When zinc-site arsenic (As_{Zn}) in ZnInGaO4 (space group R3m, #160) (ordered model, charge +1, no free-carrier scattering, 1e20 defects/cm³, averaged over directions) is calculated with PBEsol (partly with r²SCAN force constants) + T-matrix and Boltzmann transport (remark: the same calculation in r2SCAN missed its lab check on dopants that give free carriers; the defect's scattering is probably a little low; the real, disordered material conducts heat much less well; rough, as it relaxed to another structure than r2SCAN's; that move may be an artifact of one k-point), the lattice thermal conductivity at 300 K (free paths limited by boundaries to 20 nm) is 4.44 W/(m K), the lattice thermal conductivity at 300 K (free paths limited by boundaries to 100 nm) is 6.65 W/(m K) and the lattice thermal conductivity at 300 K (free paths limited by boundaries to 1000 nm) is 9.74 W/(m K). When Cl-atom loss on electron ionization of gaseous TaClBr4 (products: TaBr4⁺ + Cl + 2 e⁻) is calculated with B2GP-PLYP-D3(BJ)//ωB97X-D3(BJ) (remark: not checked against measurements), the thermochemical threshold energy at 0 K is 10.37 eV. We ran r²SCAN molecular dynamics on one impact of a neutral 35 eV Ar atom on a-SiO2 surface at a free OH coverage of 1.4 per nm² (incident along the normal, aimed at a point 0.1 Å from the highest Si atom, on a line that passes 1.28 Å from O at the top and 1.96 Å from H 0.1 Å above the top, slab at 0 K) (remark: one trajectory, not a mean; a learned potential made the glass) and found that its greatest recoil energy of any of the slab's H atoms is 0.56 eV. When an O atom (bonded to 1 Ga and 3 Zn; 3.85 Å from the defect) at an O vacancy (charge 0; the missing O was bonded to 1 In, 1 Ga and 2 Zn; nearest metals Ga at 1.7 Å, In at 1.8 Å, Zn at 1.9 Å, Zn at 2.8 Å and Zn at 2.9 Å) in a-InGaZnO (In:Ga:Zn = 5:1:6) is calculated with r2SCAN meta-GGA (remark: not checked against measurements; a learned potential made the glass; with the core hole its sign may differ), the initial-state O 1s binding-energy shift (relative to its element's mean in the defect-free film) is 0.28 eV and the initial-state O 1s binding-energy shift (relative to the same atom without the defect) is 0.00 eV. When hafnium-site rhenium (Re_{Hf}) in baddeleyite-type HfO2 (net spin 1 μB at charge +2 and 2 μB at charge +1) is calculated with DD-r²SCAN, the transition level above valence band (+2/+1) is 2.11 eV and the transition level below conduction band (+2/+1) is 4.47 eV. We ran LAK on H interstitial in an electrode/dielectric/electrode stack of (010)-oriented monoclinic HfO2 between TiN(001) (10.4 Å from the electrode's outer plane at interface 2, in the monoclinic HfO2, 9.4×10¹³ per cm²) (remark: one site in one model) and found that its charge state at the electrode's Fermi level is -1 e, its number of Bader electrons that the electrode gains from the defect is -0.47 and its Bader charge of the H atom is -0.56 e. When the reaction RuCp2 → C10H9Ru* + H* (by C-H scission; RuCp2 = bis(cyclopentadienyl)ruthenium) at a full inhibitor layer of 3-hexyne (bound by hexyne → C6H9* + ½ H2; 3.2 per nm²), less one molecule per cell, on Ru(0001) (clean surface) (1.57 nm² cell) is calculated with optB88-vdW//r²SCAN+rVV10 (remark: not checked against measurements), the reaction energy (from the separated reactants to the adsorbed products) is 0.39 eV. We ran r²SCAN+rVV10//rev-vdW-DF2 on the reaction IrF2* + H* → IrF* + HF* on Ir(211) precovered with 3.7 N per nm² (1.09 nm² cell) (remark: this method puts whole depositions too far uphill; an adsorbed state may be short-lived) and found that its reaction energy (each species adsorbed separately) is -0.10 eV.